Computed values

crystal; symmetry; system; theory; result
LiBaGa3N4; P2/m; temperature: 300; Boltzmann equation in the hybrid HSE06; "orientationally averaged κph at T = 300 K from the BTE with HSE06 force constants 5.81 W/m-K; κL along the lowest-κL direction (HSE06, 300 K) 2.64 W/m-K; κ_lat anisotropy (most conductive over least conductive direction) at T = 300 K in HSE06 4.1; mean phonon Γ/ω (HSE06, 300 K) 1.5 %; ratio of coherences' conductivity κC to total lattice thermal conductivity at 300 K (Boltzmann equation, HSE06) 4.00 %"
Ba3Ag8; P-6m2; -; r2SCAN+rVV10; "density 7.06 g/cm3; E_compound − E_competing phases 29 meV per atom; E_coh 3.09 eV atom⁻¹; electronic density of states at the Fermi level N(EF) 0.43 per eV per atom"
Li6Zn2In4Ga8Se12S5; P3m1; gap: HSE06, wavelength: 589, thickness: 500; an independent-particle absorption spectrum with spin-orbit coupling (r2SCAN, with HSE06's shift); "theoretical absorption onset relative to the band gap with spin–orbit coupling 0.14 eV; index of refraction at λ = 589 nm with spin–orbit interaction 2.76; birefringence Δn at 589 nm including spin-orbit coupling 0.040"
Rb2Ge2O3; R-3m; -; r2SCAN+rVV10; volume 20 Å³/atom
Tl2SeS; P4/mbm; -; r2SCAN+rVV10; volume 27 Å³/atom
Ag2RhIrS4(01-13); P-3m1; -; r²SCAN; surface energy per unit area 0.9 J m⁻²
BeGa2GeN4; I-4; -; r²SCAN; magnetization M 0.0 μ_B/atom
Be3Fe2Si6O18; P6/mcc; -; r2SCAN+U; E_form -2.9 eV atom⁻¹
TiNbRu2(211); Fm-3m; -; r²SCAN; workfunction 3.9 eV
ZrTeSe; P3m1; -; r2SCAN+D4; "density 5.71 g/cm3; E_compound − E_competing phases 2 meV per atom; electronic density of states at the Fermi level N(EF) 0.04 per eV per atom"
Pb3Y2Si3O12; P6_3/m; element: Pb; r2SCAN, harmonic; "minimum optical phonon frequency at q = 0 (r2SCAN, imaginary given as negative) 50 cm⁻¹; highest zone-centre mode frequency from r²SCAN, neglecting LO–TO splitting 1046 cm⁻¹; ω_min at cell-doubling q-points (r2SCAN, negative if imaginary) 34 cm⁻¹; largest-magnitude imaginary frequency in the r2SCAN phonon spectrum (shown as negative, 0 if none) 0 cm⁻¹; upper limit of the r2SCAN phonon spectrum 1046 cm⁻¹; first moment of the normalized r2SCAN phonon density of states 392 cm⁻¹"
Aurivillius-phase strontium bismuth tantalate; Cmc2_1; -; HSE06; lattice contribution to the thermal conductivity at 300 K, maximum over all directions (Boltzmann transport, HSE06) 2.22 W/m-K